Simulation summary

Pd$_8$MnV$_2$ [C2/m]
functional: SevenNet-l3i5 (machine-learned potential)
remark: without LO-TO splitting
ω$_{max}$(Γ): 211 1/cm

Ba2ZnAl [R3m]
functional: PBEsol
remark: without LO-TO splitting
ω$_{max}$(Γ): 236 1/cm

CsH$_2$I [Pmmn]
functional: PET-OMat-S (machine-learned potential)
remark: without LO-TO splitting
ω$_{max}$(Γ): 4219 1/cm

ScHfP2 [I41/amd]
functional: PET-OMat-S (machine-learned potential)
remark: without LO-TO splitting
ω$_{max}$(Γ): 343 1/cm

Cu$_4$NiCo [R$\bar{3}$m]
functional: SevenNet-l3i5 (machine-learned potential)
remark: without LO-TO splitting
ω$_{max}$(Γ): 264 1/cm

Al$_5$Ni$_3$Ru$_2$ [Cmmm]
functional: PET-OMat-S (machine-learned potential)
remark: without LO-TO splitting
ω$_{max}$(Γ): 385 1/cm

In$_5$AsSb$_4$ [Imm2]
functional: PET-OMat-S+D3(BJ) (machine-learned potential)
remark: without LO-TO splitting
ω$_{max}$(Γ): 205 1/cm

SrNaAs [F$\bar{4}$3m]
functional: SOGGA
remark: without LO-TO splitting
ω$_{max}$(Γ): 162 1/cm